Computed values

| formula | space group | method | result |
|---|---|---|---|
| antimony sulfide bromide | Pnma | a calculation of effective masses (r2SCAN on HSE06+D3's structure, without spin-orbit coupling) | hole effective mass in the lightest direction 0.62 m₀; maximum eigenvalue of the hole effective-mass tensor 1.29 m₀; energy separation to the next band at the valence band maximum 0.39 eV; smallest vertical gap to the next band up among states near the conduction band edge 0.00 eV; minimum splitting between the top two valence bands near the VBM 0.23 eV; electron DOS effective mass m*de (limited, r2SCAN) 1.46 m₀ |
| orthorhombic indium(II) sulfide | - | DFT-r2SCAN | hole effective mass in the lightest direction 0.29 m₀; maximum eigenvalue of the hole effective-mass tensor 0.87 m₀; energy separation to the next band at the valence band maximum 0.97 eV; smallest vertical gap to the next band up among states near the conduction band edge 0.64 eV; minimum vertical separation between the two highest valence bands near the VBM (r2SCAN) 0.57 eV |
| AlLiNa4S4 | I222 | a calculation of effective masses (r2SCAN on HSE06's structure, without spin-orbit coupling) | hole effective mass in the lightest direction 1.53 m₀; maximum eigenvalue of the hole effective-mass tensor 8.12 m₀; energy separation to the next band at the valence band maximum 0.42 eV; smallest r²SCAN direct gap between the first and second conduction bands near the band edge 0.90 eV; minimum splitting between the top two valence bands near the VBM 0.01 eV; energy of the lowest opposite-spin conduction state above the conduction band minimum 0.00 eV |
| ScCuTe2 | P3m1 | a calculation of effective masses (r2SCAN on HSE06+D3's structure, without spin-orbit coupling) | hole effective mass in the lightest direction 0.26 m₀; maximum eigenvalue of the hole effective-mass tensor 0.35 m₀; energy separation to the next band at the valence band maximum 0.00 eV; smallest vertical gap to the next band up among states near the conduction band edge 1.20 eV; minimum splitting between the top two valence bands near the VBM 0.00 eV; larger of the average electron and hole effective masses in r2SCAN 0.60 m₀ |
| ordered CdSe0.5S0.5 | Pmc2_1 | a calculation of effective masses (r2SCAN on HSE06's structure, without spin-orbit coupling) | hole effective mass in the lightest direction 0.62 m₀; maximum eigenvalue of the hole effective-mass tensor 1.66 m₀; energy separation to the next band at the valence band maximum 0.04 eV; smallest vertical gap to the next band up among states near the conduction band edge 1.46 eV; minimum splitting between the top two valence bands near the VBM 0.00 eV; energy of the lowest opposite-spin conduction state above the conduction band minimum 0.00 eV |
| Cs2SbCl6 | I4_1/amd | a calculation of effective masses (r2SCAN on HSE06's structure, without spin-orbit coupling) | hole effective mass in the lightest direction 1.87 m₀; maximum eigenvalue of the hole effective-mass tensor 4.48 m₀; energy separation to the next band at the valence band maximum 0.53 eV; smallest vertical gap to the next band up among states near the conduction band edge 0.00 eV; minimum splitting between the top two valence bands near the VBM 0.15 eV; energy of the lowest opposite-spin conduction state above the conduction band minimum 0.00 eV |
| Ga3MgN3 | P3m1 | a calculation of effective masses (r2SCAN on HSE06's structure, without spin-orbit coupling) | hole effective mass in the lightest direction 0.20 m₀; maximum eigenvalue of the hole effective-mass tensor 5.56 m₀; energy separation to the next band at the valence band maximum 0.54 eV; smallest vertical gap to the next band up among states near the conduction band edge 1.92 eV; minimum splitting between the top two valence bands near the VBM 0.44 eV |
| spinel mercury thioindate | - | a calculation of effective masses (r2SCAN on HSE06's structure, without spin-orbit coupling) | hole effective mass in the lightest direction 1.15 m₀; maximum eigenvalue of the hole effective-mass tensor 1.15 m₀; energy separation to the next band at the valence band maximum 0.39 eV; smallest vertical gap to the next band up among states near the conduction band edge 0.71 eV; minimum splitting between the top two valence bands near the VBM 0.00 eV; larger of the average electron and hole effective masses in r2SCAN 1.15 m₀ |
| Sr2GaSbO6 | Fm-3m | a calculation of effective masses (r2SCAN on HSE06's structure, without spin-orbit coupling) | hole effective mass in the lightest direction 1.80 m₀; maximum eigenvalue of the hole effective-mass tensor 1.80 m₀; energy separation to the next band at the valence band maximum 0.00 eV; smallest vertical gap to the next band up among states near the conduction band edge 4.01 eV; minimum splitting between the top two valence bands near the VBM 0.00 eV |
| InGeTe3 | R-3 | a calculation of effective masses (r2SCAN on HSE06's structure, without spin-orbit coupling) | hole effective mass in the lightest direction 0.534 m₀; maximum eigenvalue of the hole effective-mass tensor 9.338 m₀; energy separation to the next band at the valence band maximum 0.19 eV; max(⟨me*⟩, ⟨mh*⟩) 0.78 m₀ |
| K2Pb2O3 | R32 | a calculation of effective masses (r2SCAN on HSE06's structure, without spin-orbit coupling) | hole effective mass in the lightest direction 0.39 m₀; maximum eigenvalue of the hole effective-mass tensor 0.85 m₀; energy separation to the next band at the valence band maximum 1.37 eV; smallest vertical gap to the next band up among states near the conduction band edge 0.00 eV; minimum splitting between the top two valence bands near the VBM 1.28 eV |
| AlGaIn2O6 | P-6m2 | a calculation of effective masses (r2SCAN on HSE06's structure, without spin-orbit coupling) | hole effective mass in the lightest direction 3.57 m₀; maximum eigenvalue of the hole effective-mass tensor 4.17 m₀; energy separation to the next band at the valence band maximum 0.43 eV; smallest vertical gap to the next band up among states near the conduction band edge 1.82 eV; minimum splitting between the top two valence bands near the VBM 0.24 eV |